DFT results

Formula & System & Functional & Remark & Result \\
\hline
clean GaN(10$\bar{1}$0) surface & ordered monolayer of the phosphonic acid C12H24F3O3P (R-PO(OH)2 → RPO3H* + H*, R = 12,12,12-trifluorododecyl, H* on a surface anion), 3.04 molecules per nm², 1 per cell & BEEF-vdW on rev-vdW-DF2 geometries & this kind of calculation missed its lab check; such changes were mostly too negative; protons moved, so the layer isn't quite the equation's product & change in work function after coating, taken as the vacuum-level step with band bending neglected 1.30 eV \\
bare Pt(111) & ordered monolayer of the thiol C6H5F9S (R-SH → RS* + ½ H2, R = 1H,1H,2H,2H-perfluorohexyl), 3 molecules per nm², 1 per cell & rev-vdW-DF2 & this kind of calculation missed its lab check; such changes were mostly too negative & WF shift vs. uncoated substrate -0.92 eV \\